trigonal In₂CuNi₂ (space group P3m1) by LDA → density of states within about 0.2 eV of the Fermi level 0.547 states/eV per atom
trigonal CuZr₂AsP (space group P3m1), under 10 GPa by v2-sregTM → density of states within about 0.2 eV of the Fermi level 0.504 states/eV per atom